crystal; symmetry; method; result
Ba2Pt3InGa4; P-4m2; DFT (r2SCAN); resistivity–mean free path product along the worst axis 33.2 ×10⁻¹⁶ Ω m²
orthorhombic nickel palladium selenide (NiPdSe); #62; DFT (r2SCAN); resistivity–mean free path product along the worst axis 22.6 ×10⁻¹⁶ Ω m²
monoclinic Mg₂CuGa intermetallic; #11; DFT (r2SCAN); resistivity–mean free path product along the worst axis 16.5 ×10⁻¹⁶ Ω m²
orthorhombic radium cerium europium oxide (RaCe₂EuO₆); #26; DFT (r2SCAN); "resistivity–mean free path product along the worst axis 750 ×10⁻¹⁶ Ω m²; transport spin polarization 100 %"
tetragonal Zr₄PdZn intermetallic; #123; DFT (r2SCAN); resistivity–mean free path product along the worst axis 21.2 ×10⁻¹⁶ Ω m²
rhombohedral Y₈Si₃PTe₃; #166; r²SCAN+rVV10; resistivity–mean free path product along the worst axis 60.8 ×10⁻¹⁶ Ω m²
tetragonal yttrium gold silicide (YAu₂Si₂); #139; DFT (r2SCAN); resistivity–mean free path product along the worst axis 18.3 ×10⁻¹⁶ Ω m²
monoclinic La₄IrPd intermetallic; #15; DFT (r2SCAN); resistivity–mean free path product along the worst axis 27.8 ×10⁻¹⁶ Ω m²
Y2Cu12Al5; R-3m; DFT (r2SCAN); resistivity–mean free path product along the worst axis 16.1 ×10⁻¹⁶ Ω m²
hexagonal scandium nickel silicide (Sc₂Ni₃Si); #194; DFT (r2SCAN); resistivity–mean free path product along the worst axis 25.1 ×10⁻¹⁶ Ω m²
orthorhombic ScRuAl intermetallic; #74; DFT (r2SCAN); resistivity–mean free path product along the worst axis 25.0 ×10⁻¹⁶ Ω m²
tetragonal TiNbPd₁₄ intermetallic; #123; DFT (r2SCAN); resistivity–mean free path product along the worst axis 14.5 ×10⁻¹⁶ Ω m²